First-principles data

| Crystal | Space group | Case | lab value | Theory | Remark | Result |
|---|---|---|---|---|---|---|
| MgTiIrGa | F-43m | - | - | DD-r2SCANH | - | theoretical minimum direct energy gap 1.620 eV |
| rhombohedral tin hafnium oxide (SnHfO$_3$) | R3m | - | - | HSE06+BSE | - | RI at 589 nm (incl. excitons) 2.458 |
| monoclinic SiN$_3$Cl | P2$_1$/m | - | - | r²SCAN | - | lowest optical phonon frequency at Γ (imaginary shown as negative) 35.30 cm^-1; orientationally averaged electronic relative permittivity ε$_r$,∞ 3.328; orientationally averaged refractive index in the long-wavelength limit 1.824 |
| monoclinic Ag$_2$ZnSiSSe$_3$ | Cm | biaxial ε$_∥$ = -0.8%, (100) plane | - | HSE06 | - | theoretical minimum direct energy gap 1.685 eV; ΔE vs. the undeformed cell 0.944 meV atom⁻¹; half-trace of the in-plane stress tensor (compression negative) -0.812 GPa |
| hexagonal Nb-Cu compound NbCu | P6$_3$/mmc | - | - | GGA-PBEsol | without LO-TO splitting | top zone-centre optical mode 335 cm^-1 |
| tetragonal ordered Mg$_{0.2}$Hg$_{0.8}$Se | I$\bar{4}$m2 | - | - | r²SCAN | - | atomic volume 28.9 A^3/atom |
| tetragonal hafnium silicide (Hf$_3$Si$_2$) | P4/mbm | biaxial ε$_∥$ = -1%, (110) plane | - | HSE03 | - | atomic volume 17.8 A^3/atom |
| rhombohedral Ge$_2$BiSbSe$_5$ | R3m | - | - | r2SCAN+rVV10 | - | atomic volume 26.1 A^3/atom |
| tetragonal ordered Cd$_{0.25}$Zn$_{0.75}$Se | P$\bar{4}$m2 | biaxial ε$_∥$ = -1.5%, (110) plane | - | GGA-PBEsol | without LO-TO splitting | top zone-centre optical mode 230 cm^-1 |
| monoclinic Ba$_2$SiO$_4$ | P2$_1$/m | - | Ba2SiO4 (Pnma): formation enthalpy -3.3874 eV/atom (298 K) | MACE-MPA-0 (machine-learned potential) | - | ΔE$_f$ -3.06 eV/atom |
| tetragonal Fe-Ni compound Fe$_2$Ni$_3$ | I4/mmm | - | - | PBEsol+SOC | - | N(E) within ~0.2 eV of E$_F$ 0.752 states/eV per atom; largest local magnetic moment (spin contribution) 2.626 μ_B; largest orbital moment magnitude on any atom 0.055 μ_B |
| tetragonal Ta-Ir-Cu compound TaIr$_2$Cu | I4/mmm | - | - | r²SCAN | - | N(E) within ~0.2 eV of E$_F$ 0.478 states/eV per atom; average band velocity magnitude at E$_F$ 5.718 10⁵ m/s |
| rhombohedral Mg$_3$Cd$_4$S$_5$Se$_2$ | R3m | - | - | LDA | - | theoretical band-gap energy 1.31 eV |
| Mo3Cu2Al | P4/mmm | - | - | PET-OMat-S (machine-learned potential) | without LO-TO splitting | top zone-centre optical mode 346 cm^-1 |
| Hf2TiS3Se3 | R3 | - | - | TPSS | - | theoretical band-gap energy 0.31 eV |
| orthorhombic Ni-In-Sn compound NiInSn | Ima2 | - | - | HSE06 | - | atomic volume 18.4 A^3/atom |
| monoclinic yttrium aluminum chromium nitride (Y$_6$Al$_2$CrN$_3$) | C2/m | - | - | PBEsol+DMFT | not the ground state | maximum dynamically screened moment of a d shell in the paramagnetic state 4.609 μ_B; largest instantaneous d-shell magnetic moment 4.660 μ_B |
| orthorhombic Co-Ni-Cu-Sn compound CoNi$_3$Cu$_2$Sn$_2$ | Fmmm | - | - | WC | - | N(E) within ~0.2 eV of E$_F$ 0.455 states/eV per atom |
| Hf2CSe | R3m | - | - | optB88-vdW | - | N(E) within ~0.2 eV of E$_F$ 0.131 states/eV per atom |
| tetragonal francium barium fluoride (FrBa$_2$F$_5$) | I4/mmm | - | - | r²SCAN | - | average electron effective mass 0.46 mₑ |
| tetragonal cesium rubidium thallium chloride (Cs$_2$RbTlCl$_4$) | I4/mmm | +1% strain applied along the [001] axis | - | r²SCAN | - | theoretical band-gap energy 4.40 eV |
| tetragonal strontium scandium antimonide (SrScSb) | I4/mmm | - | - | GGA-PBEsol | - | K$_0$ 47 GPa |
| Zr4TeS3 | Pmm2 | - | - | GGA-PBEsol | doubtful: the cell and its end members may not have kept one structure | alloy formation enthalpy from the Pnma parent compounds ZrTe and ZrS 79.43 meV atom⁻¹ |
| orthorhombic ordered W$_{0.5}$Mo$_{1.5}$Nb | Amm2 | - | - | GGA-PBEsol | - | lowest optical phonon frequency at Γ (imaginary shown as negative) 132.8 cm^-1; dimensionless electron–phonon coupling λ$_{el}$-ph 0.261; average distance an electron travels between collisions at 300 K 17.78 nm |